formula & system & functional & remark & harmonic zinc–germanium stretch constant for the 4 closest germanium atoms [eV/Å²] & k_stretch(Zn–Ge) for the 5th–10th nearest Ge [eV/Å²] \\
\hline
diamond-cubic Ge & Zn interstitial, neutral charge state & GGA-PBEsol & from a small supercell, whose images affect the defect strongly; the host's gap nearly or wholly closes in this functional; sensitive to a small gap between the defect's levels & 3.0 & 1.2 \\